Calculated properties

We ran rev-vdW-DF2//r²SCAN+rVV10 on the reaction Ge-H* + HfCl4 → Ge-HfCl3* + HCl (ligand exchange on a hydrogen-ended surface) on Ge(111) surface with every top-layer Ge atom singly H-terminated (A = 1.25 nm² per surface cell) (remark: not checked against measurements) and found that its adsorption energy of the reactant before it reacts (negative values mean binding) is -0.37 eV, its energy change on going from the separated reactants to the separated products is 1.14 eV, its energy of the adsorbed products relative to the separated reactants, before desorption is 0.95 eV and its energy of desorption of the gaseous product is 0.19 eV.